Calculated properties

[PBEsol] LiNi2Si (space group Fm-3m) (remark: not checked against measurements): spin-summed Fermi surface area = 48.9 Å⁻², average Fermi velocity = 6.19 ×10⁵ m/s, Fermi-level DOS per atom = 0.546 states/(eV atom)
[transition-state theory on RPBE//r2SCAN+rVV10] α-cristobalite SiO2(101) with 4.9 single silanols per nm², reaction O-HfI3* + H2O → O-HfI2(OH)* + HI (co-reactant's ligand exchange; following O-H* + HfI4 → O-HfI3* + HI; the grafted Hf is bonded to one O and one OH of the surface), 1.63 nm² cell (remark: r2SCAN+rVV10 missed its lab check on barriers; the products lie above the transition state): lg(r/s⁻¹) per free surface site, gas → TS, 1 Torr, 200 °C = 1.4, lg(r/s⁻¹) per free surface site, gas → TS, 1 Torr, 300 °C = 1.6, lg(r/s⁻¹) per free surface site, gas → TS, 1 Torr, 400 °C = 1.8, log10 k (s⁻¹) for barrier crossing from the adsorbed state, 100 °C = 2.3, log10 k (s⁻¹) for barrier crossing from the adsorbed state, 200 °C = 4.6, log10 k (s⁻¹) for barrier crossing from the adsorbed state, 300 °C = 6.1
[RPBE + defect scattering theory] TaSi2 (space group P6222), W on Si's site (remark: not checked against measurements): average residual resistivity per at.% over crystal directions, dilute limit = 73.2 μΩ cm per at.%
[r²SCAN] amorphous InGaZnO4 (cooled at 3 K/ps), 24 Zn atoms, defect-free, quenched sample 7 (remark: not checked against measurements; a learned potential made the glass): standard deviation of the initial-state Zn 1s core-level shift across atoms = 0.26 eV, most negative Zn 1s core-level binding-energy shift from the average (initial-state approximation) = -0.63 eV, max. initial-state Zn 1s BE shift (vs. the mean of these Zn atoms) = 0.46 eV
[HSE06] defect complex V_O + 2 H near the heterointerface of an amorphous Al2O3 film on amorphous InGaZnO4, 0.2 Å into the a-InGaZnO4 from interface 1 (remark: one site in one model; shallow levels aren't counted; the passivant doesn't stay bonded at the defect; its depth differs with its charge): stable charge state at the a-InGaZnO4 VBM = 4 e, thermodynamically stable charge state for EF at the a-InGaZnO4 CBM = 2 e
[r²SCAN] Si dangling bond (backed by three O) with added H near the interface of nitrided SiO2 on Si(110), 6.1 Å into the a-SiO2 from interface 1 (remark: one site in one model; this method missed its lab check): length of the Si-H bond, charge 0 = 1.468 Å, harmonic Si-H stretch wavenumber, charge state 0 = 2294 cm⁻¹, anharmonic Si-H stretch LVM frequency, charge state 0 = 2228 cm⁻¹, harmonic ω(Si-D) at charge state 0 = 1651 cm⁻¹, anharmonic Si-D stretching frequency, charge state 0 = 1616 cm⁻¹
[rev-vdW-DF2] otherwise hydrogen-terminated Si(110) surface, band of the symmetric Si-Cl stretch of Cl bonded to Si (mixed with the Si-Si stretch of Si bonded to three Cl and Si; one mode per cell) at the reacting site after the step SiHCl3(g) → SiCl3* + H* (at two bonded surface atoms (bare Si and bare Si)), cell area 1.3 nm² (remark: not checked against measurements; the product may have lower forms): infrared intensity per cell for polarization perpendicular to the surface = 35 km/mol
[r2SCAN+rVV10//rev-vdW-DF2] the reaction Co(acac)2(g) + 2 SiH3N(CH3)2(g) → CoSi2(s) + 4 C2H2(g) + 2 HCN(g) + 4 CO(g) + 11 H2(g), acac: acetylacetonate (remark: this method missed its lab check, putting depositions too far uphill): electronic energy change of the reaction, ΔE = 21.38 eV, reaction free energy at 200 °C with each gas at 1 bar = 6.95 eV, reaction free energy at 300 °C with each gas at 1 bar = 4.47 eV, reaction free energy at 400 °C with each gas at 1 bar = 1.98 eV
[r2SCAN+rVV10] a-SiOCN containing 11 at.% H (Si40O40N18C10H14 cell), reaction Si-O + H2 → Si-H + H-O of one molecule with one Si-O bond, at one 1.63 Å bond picked as typical, with the attacked Si bonded to 2 O, 1 N and 1 C, and the leaving O to 2 Si at an angle of 126° to the bond, with the molecule beside it, before it reacts (remark: the glass is a bond-switching model): distance between the attacked Si and the leaving O = 1.63 Å, separation between the Si under attack and the incoming molecule's attacking H = 4.03 Å, distance d(H–H) between the molecule's attacking atom and the atom being transferred = 0.75 Å, d(O_leaving–H_transferred) = 3.43 Å
[RPBE on rev-vdW-DF2 geometries] Zn adatom on free-standing 1L 1H-TaS2 with one top-face S atom exchanged for O (remark: not checked against measurements): crossing barrier from the upper face to the lower face, with the landed adatom as initial state = 3.02 eV, energy barrier for penetration through the sheet from below, measured from the landing site = 3.28 eV
[LC-ωPBE-D3(BJ)/SMD//B3LYP-D4 with no outer waters] aqueous conversion of [Cu(HPO4)(H2O)4] (square pyramidal, doublet, ligand bound by 1 phosphoryl O, protonated at phosphoryl O) to [Cu(HPO4)(H2O)3] (square pyramidal, doublet, ligand bound by 2 phosphoryl O, protonated at phosphoryl O), balanced by liquid water; ligand, in any protonation state: phosphate (remark: not checked against measurements): standard ΔG at 25 °C = -2.6 kJ/mol
[PBEsol + Boltzmann transport with electron-phonon scattering] NbGa3 (space group I4/mmm) (remark: the same calculation in r2SCAN missed its lab check): ρph along the a axis at 295 K = 23.8 μΩ cm, electron-phonon resistivity at 295 K along [001] = 23.3 μΩ cm, phonon-limited electrical resistivity at 295 K from the direction-averaged conductivity = 23.7 μΩ cm, EMFP at 295 K (ρλ product / phonon-limited resistivity) = 19.8 nm
[LAK on r2SCAN geometries] a-InGaZnO (In:Ga:Zn = 1:2:1), In atom (neighbours O at 2.12, 2.13 and 2.14 Å; nearest metal In at 3.14 Å; 1.74 Å from the defect) with the most spin in its sphere at an O vacancy (charge +1; the missing O was bonded to 1 In and 2 Ga; nearest metals In at 1.7 Å, Ga at 2.0 Å, Ga at 2.0 Å, Ga at 3.6 Å and Ga at 3.8 Å) (remark: a learned potential made the glass; this form is never the stable one in HSE06): s-channel spin population in the atom's projector augmented-wave sphere = 0.198 electrons, p-electron spin moment of the atom within its PAW sphere = 0.104 electrons, d spin density integrated over the atom's PAW sphere = -0.007 electrons
[DD-RSH-CAM] Si2ON2 (space group Cmc2_1), interstitial titanium atom (remark: the guest may have taken a host atom's site): closest titanium–oxygen distance, charge state -2 = 1.80 Å
[HSE06 on r2SCAN+rVV10 geometries] wurtzite-type AlN with calcium substituted on 16.7% and hafnium on 16.7% of the cation sites, (0001) thin film under +2% biaxial strain, one quasirandom Al32Ca8Hf8N48 supercell (remark: this method missed its lab check): theoretical electronic band gap (counting any defect levels) = 2.87 eV
[RPBE on rescaled rev-vdW-DF2 geometries] H at a subsurface interstitial site of Al(111), 2.0 H atoms/nm², lowest-energy site within 2.15 Å below the surface (remark: the same calculation in rev-vdW-DF2 missed its lab check on pure metals): reaction energy ΔE for 1/2 H2(g) → absorbed H (ΔE < 0 exothermic) = 0.82 eV, relative energy vs. surface H = 0.47 eV
[r2SCAN+SOC] CaCo2Si2 (space group I4/mmm) (remark: not checked against measurements): ρλ along the a axis at constant λ = 18.9 ×10⁻¹⁶ Ω m², ρ₀λ product along c (constant mean free path approximation) = 12.8 ×10⁻¹⁶ Ω m², (ρ₀λ)_avg, average over transport directions, constant mean free path = 16.3 ×10⁻¹⁶ Ω m²
[r2SCAN+rVV10] clean Si(001)-2×1, reaction SiH2Cl2(g) → SiHCl2* + H* (dissociative adsorption; SiHCl2 goes to the P atom and H to the Si atom) at the two atoms of one dimer (bare Si and bare P), 2.36 nm² cell: TS distance between the Si and P atoms that become bonded = 2.71 Å, TS distance between the H and Si atoms that become bonded = 1.63 Å, transition-state interatomic distance of the Si–H bond broken in the reaction = 1.67 Å, lower limit of the transition-state imaginary frequency = 97 cm⁻¹
[ωB97M-V//ωB97X-D3(BJ)] gaseous HfCl3(NCO), name: trichloro(isocyanato)hafnium: E(cation, optimized) − E(cation, neutral geometry) = -0.40 eV, negative-ion energy change on relaxing from the neutral's geometry = -0.65 eV
[RPBE//rev-vdW-DF2] CHNC on Ru(10-11) (remark: the same calculation in rev-vdW-DF2 missed its lab check): reaction energy to form it from the gases CH4, NH3 and H2 = 3.74 eV
[LDA] polar orthorhombic (Pca21) Hf0.5Zr0.5O2 with Zn on 3.12% of the cation sites and compensating vacancies on 1.56% of the O sites, zero external stress, one Zr16Hf15ZnO63 SQS supercell, one domain, index 1 for the long axis and 3 for the polar axis, pointing along P relative to fluorite (remark: not checked against measurements): C44 = 83 GPa, C55 = 86 GPa, C66 = 123 GPa
[HSE06 on r2SCAN+rVV10 geometries] MgO:Ca (rock salt, 1 Ca_Mg in 16 f.u.), unstressed (remark: not checked against measurements): energy relative to 0.937 rock-salt MgO + 0.063 rock-salt CaO = 62.3 meV per formula unit
[rev-vdW-DF2//r2SCAN+rVV10] clean (110) surface of tungsten, reaction AlMe2(OiPr) → AlC4H10O* + CH3* (AlMe2(OiPr) = isopropoxodimethylaluminium) at a full inhibitor layer of acetylacetone (enol) (bound by Hacac → C5H7O2* + ½ H2; 2.7 per nm²), 1.48 nm² supercell (remark: not checked against measurements; from a constrained structure, not a true saddle): transition-state level, with the zero of energy at the separated reactants = 1.42 eV, activation barrier from the adsorbed state = 1.92 eV, ETS(inhibited) − ETS(uninhibited), each at its best site = 3.97 eV
[r2SCAN+rVV10] vacuum-separated Hf0.5Zr0.5O2 (001) slab containing 6 cation planes and constructed from the tetragonal structure (space group P42/nmc), orientation given in the axes of a 3.6 × 3.6 × 5.2 Å cell, Hf planes alternating with Zr planes, 2 HCl per surface, in-plane cell area 26 Å² (remark: not checked against measurements): ⟨q_Bader⟩ of cations in cation layer 1 (surface layer = 1, average of both faces) = 2.63 e, ⟨q_Bader⟩ of cations in cation layer 2 (surface layer = 1, average of both faces) = 2.68 e, ⟨q_Bader⟩ of cations in cation layer 3 (surface layer = 1, average of both faces) = 2.68 e
[r2SCAN ΔSCF on r2SCAN+rVV10 geometries] Ir(111)-(2×2)-O (θ = 1/4, fcc sites), Cl atom (in Cl2P; bonded to P) of reacted PCl3 (split into Cl2P (on Ir and O) and Cl (on Ir)), θ = 0.98 nm⁻² (remark: not checked against measurements; other products may be lower): Cl 2p3/2 BE shift (after adding the work function of the surface without adsorbates, reference: Cl attached to P in PCl3 vapor) = -1.66 eV, initial-state component of the Cl 2p3/2 binding energy shift with respect to Cl bound to P in gaseous PCl3, vacuum-referenced by adding the adsorbate-free surface's work function = 0.60 eV, final-state contribution to the Cl 2p3/2 core-level shift relative to Cl bonded to P in gas-phase PCl3, with the work function of the adsorbate-free surface added = -2.26 eV
[transition-state theory on HSE06-D3(BJ)//r2SCAN+rVV10] a-Si3N4 slab terminated by NH2 (4.3 nm⁻²) and NH (4.3 nm⁻²), hydridodimethylaluminium adsorbed, 10 Pa gas pressure, 1.16 nm² cell (remark: not checked against measurements; one patch of a glass that a learned potential made; the slab has a lower form): log10(θ) at adsorption-desorption equilibrium for the intact molecule, 250 °C, reactions ignored = 0.0
[LAK on r2SCAN geometries] amorphous In-Ga-Zn oxide (In:Ga:Zn = 10:1:1), In atom (bonded to 6 O; 3.32 Å from the defect) at interstitial H (charge -1; as a hydroxyl; nearest metals Zn at 2.5 Å, In at 2.6 Å, In at 2.6 Å, In at 3.0 Å and In at 3.3 Å) (remark: such values missed their lab check, which had only other elements; a learned potential made the glass; it may ionize in a larger cell; metals trap two of the electrons, and in HSE06 such forms are almost never as stable as charge +1; the sign means little, as η is near 1): ¹¹⁵In quadrupole coupling C_Q (eQV_zz/h) = 195 MHz
[BEEF-vdW on rev-vdW-DF2 geometries] bare monoclinic HfO2(001), ordered monolayer of the phosphonic acid C11H25O4P (R-PO(OH)2 → RPO3H* + H*, R = 11-hydroxyundecyl, H* on a surface anion), 3.79 molecules per nm², 1 per cell (remark: this kind of calculation missed its lab check; such changes were mostly too negative; includes a rearrangement of the surface): work function shift relative to the uncoated surface, from the vacuum potential step in the absence of band bending = -1.45 eV
[ωB97M-V//ωB97X-D3(BJ)] CS⁺ formation from gas-phase HCS (e⁻ + HCS → CS⁺ + H + 2e⁻) (remark: not checked against measurements): thermodynamic energy threshold E_thr at 0 K = 13.61 eV
[r2SCAN ΔSCF on r2SCAN+rVV10 geometries] hydroxylated tetragonal SrTiO3(001), SrO-ended, with 3.3 OH that bridge two Sr and 3.3 lattice OH per nm², surface Sr atom (bonded to 8 O; 1.6 Å below the surface's top heavy atom; one of 8 alike) (remark: its lab check passed, but had no case like this; the real surface's full reconstruction is left out; the surface is metastable, as it has a lower form): Sr 3d5/2 binding energy shift relative to the substrate peak = 0.60 eV, initial-state term of ΔEB(Sr 3d5/2) relative to the substrate line = 0.36 eV, Sr 3d5/2 final-state shift vs. the substrate line = 0.24 eV
[RPBE//rev-vdW-DF2] SiHOH* → OH* + SiH* on Mo(321) (remark: further bonds break past the saddle): activation barrier relative to the adsorbed reactant = 0.32 eV
[LAK on r2SCAN geometries] amorphous In-Ga-Zn oxide (In:Ga:Zn = 3:1:2), O atom (bonded to 2 In and 2 Zn; 3.76 Å from the defect) at interstitial H (charge +1; as a hydroxyl; nearest metals In at 2.6 Å, In at 2.6 Å, In at 2.7 Å, In at 3.1 Å and In at 3.3 Å) (remark: such values missed their lab check; a learned potential made the glass): ¹⁷O quadrupolar coupling constant C_Q = -2.84 MHz